Computed values

NaHF2 (sodium bifluoride) in No. 140 was studied in r2SCAN, where its nearest neighbours (H–F) equals 1.14 Å and its nearest neighbours (Na–F) equals 2.42 Å. Within r2SCAN, Sc6SnS4 in Cmcm is found to have a nearest neighbours (Sc–S) of 2.50 Å and a nearest neighbours (Sc–Sn) of 2.92 Å. Cs2B6H6 in No. 225 was studied in r2SCAN, where its nearest neighbours (B–H) equals 1.20 Å and its nearest neighbours (Cs–H) equals 3.39 Å. Within r2SCAN, type-I clathrate K4Si23 is found to have a nearest neighbours (Si–Si) of 2.32 Å and a nearest neighbours (K–Si) of 3.30 Å. Sr2Ca5Al2 in No. 64 was studied in r2SCAN, where its nearest neighbours (Al–Al) equals 2.62 Å, its nearest neighbours (Ca–Al) equals 3.22 Å and its nearest neighbours (Sr–Ca) equals 4.15 Å. Ca2GaIrO6 in No. 14 was studied in r2SCAN, where its nearest neighbours (Ir–O) equals 1.93 Å, its nearest neighbours (Ga–O) equals 1.95 Å and its nearest neighbours (Ca–O) equals 2.30 Å. Al5Ge in No. 65 was studied in r2SCAN, where its nearest neighbours (Al–Al) equals 2.80 Å and its nearest neighbours (Al–Ge) equals 2.84 Å. Within r2SCAN, YCr6Ge6 in Amm2 is found to have a nearest neighbours (Ge–Ge) of 2.53 Å, a nearest neighbours (Cr–Cr) of 2.56 Å, a nearest neighbours (Cr–Ge) of 2.57 Å and a nearest neighbours (Y–Ge) of 2.88 Å. YB12H12 in No. 15 was studied in r2SCAN, where its nearest neighbours (B–H) equals 1.19 Å and its nearest neighbours (Y–H) equals 2.26 Å. Within r²SCAN+rVV10, Ba6Pt2Cu in No. 12 is found to have a nearest neighbours (Ba–Pt) of 3.08 Å and a nearest neighbours (Ba–Cu) of 3.20 Å. Within r2SCAN, Na2Pd3S4 in Fddd is found to have a nearest neighbours (Pd–S) of 2.33 Å and a nearest neighbours (Na–S) of 2.96 Å. TiAu4Al in No. 12 was studied in r2SCAN, where its nearest neighbours (Au–Al) equals 2.74 Å, its nearest neighbours (Au–Au) equals 2.76 Å and its nearest neighbours (Ti–Au) equals 2.79 Å. Within r2SCAN, LaRhPtP in P4/nmm is found to have a nearest neighbours (Rh–P) of 2.38 Å, a nearest neighbours (Pt–P) of 2.44 Å and a nearest neighbours (La–Pt) of 3.02 Å. LuAg6O8Cl in No. 225 was studied in r2SCAN, where its nearest neighbours (Ag–O) equals 2.07 Å, its nearest neighbours (Lu–O) equals 2.34 Å and its nearest neighbours (Ag–Cl) equals 3.49 Å. K2CrZr2S6 in No. 12 was studied in r2SCAN, where its nearest neighbours (Cr–S) equals 2.46 Å, its nearest neighbours (Zr–S) equals 2.58 Å and its nearest neighbours (K–S) equals 3.13 Å. Within r²SCAN+rVV10, CaIn4Bi2 in No. 14 is found to have a nearest neighbours (In–In) of 2.92 Å, a nearest neighbours (In–Bi) of 3.08 Å and a nearest neighbours (Ca–Bi) of 3.19 Å. Y12Ni6Ga in No. 204 was studied in r2SCAN, where its nearest neighbours (Ni–Ni) equals 2.35 Å, its nearest neighbours (Y–Ni) equals 2.67 Å and its nearest neighbours (Y–Ga) equals 3.44 Å. Within r2SCAN, SrPd2In2 in Pnma is found to have a nearest neighbours (Pd–In) of 2.66 Å and a nearest neighbours (Sr–Pd) of 3.08 Å. K2NdAcO4 in No. 10 was studied in r2SCAN, where its nearest neighbours (Nd–O) equals 2.42 Å, its nearest neighbours (Ac–O) equals 2.52 Å and its nearest neighbours (K–O) equals 2.84 Å. Within r²SCAN+rVV10, LaYO2Br2 in P4mm is found to have a nearest neighbours (Y–O) of 2.25 Å, a nearest neighbours (La–O) of 2.36 Å, a nearest neighbours (La–Br) of 3.21 Å and a nearest neighbours (Y–Br) of 3.24 Å. Ba2LaIr3O12 in No. 166 was studied in r2SCAN, where its nearest neighbours (Ir–O) equals 1.87 Å, its nearest neighbours (Ba–O) equals 2.55 Å and its nearest neighbours (La–O) equals 2.59 Å. Ti4CoNi in No. 123 was studied in r2SCAN, where its nearest neighbours (Ti–Co) equals 2.59 Å and its nearest neighbours (Ti–Ni) equals 2.61 Å. Within r2SCAN, TiNbAlN in No. 187 is found to have a nearest neighbours (Ti–N) of 2.06 Å, a nearest neighbours (Nb–N) of 2.19 Å, a nearest neighbours (Ti–Al) of 2.82 Å and a nearest neighbours (Nb–Al) of 2.85 Å. Within r2SCAN, Y4CuSe2S in No. 10 is found to have a nearest neighbours (Y–Cu) of 2.77 Å, a nearest neighbours (Y–S) of 2.79 Å and a nearest neighbours (Y–Se) of 2.90 Å. C4H5N3O4S in No. 14 was studied in r²SCAN+rVV10, where its nearest neighbours (H–O) equals 0.99 Å, its nearest neighbours (H–N) equals 1.02 Å, its nearest neighbours (C–H) equals 1.08 Å, its nearest neighbours (C–O) equals 1.21 Å, its nearest neighbours (C–N) equals 1.29 Å and its nearest neighbours (C–S) equals 1.73 Å. Within r2SCAN, Sc2RuPtGa4 in Amm2 is found to have a nearest neighbours (Ru–Ga) of 2.53 Å, a nearest neighbours (Pt–Ga) of 2.56 Å, a nearest neighbours (Sc–Ru) of 2.72 Å and a nearest neighbours (Sc–Pt) of 2.79 Å. C24H28LiN8PrS4 in No. 82 was studied in r²SCAN+rVV10, where its nearest neighbours (C–H) equals 1.08 Å, its nearest neighbours (C–N) equals 1.34 Å, its nearest neighbours (C–S) equals 1.72 Å, its nearest neighbours (Li–N) equals 2.29 Å and its nearest neighbours (Pr–N) equals 2.67 Å. Within r²SCAN+rVV10, C19H14N4OS in No. 2 is found to have a nearest neighbours (C–H) of 1.08 Å, a nearest neighbours (C–O) of 1.23 Å, a nearest neighbours (C–N) of 1.33 Å, a nearest neighbours (N–N) of 1.35 Å, a nearest neighbours (C–C) of 1.38 Å and a nearest neighbours (C–S) of 1.73 Å. Ti2NbIn in No. 123 was studied in r2SCAN, where its nearest neighbours (Ti–Nb) equals 2.80 Å and its nearest neighbours (Ti–In) equals 2.96 Å. Within r2SCAN, Sc4RuPd3 in No. 123 is found to have a nearest neighbours (Sc–Ru) of 2.77 Å and a nearest neighbours (Sc–Pd) of 2.83 Å. BaLaPd10 in No. 47 was studied in r2SCAN, where its nearest neighbours (Pd–Pd) equals 2.67 Å, its nearest neighbours (La–Pd) equals 3.03 Å and its nearest neighbours (Ba–Pd) equals 3.20 Å. Within r2SCAN, BaPt2Cu in No. 160 is found to have a nearest neighbours (Pt–Pt) of 2.60 Å, a nearest neighbours (Pt–Cu) of 2.61 Å and a nearest neighbours (Ba–Cu) of 2.94 Å.